With DFT-r2SCAN, we obtain for ZnGa11 in P6/mmm a colour CIELAB (L*) of 98, a colour CIELAB (a*) of 0.00, a colour CIELAB (b*) of 0.00 and a colour CIELAB (C*) of 0.00.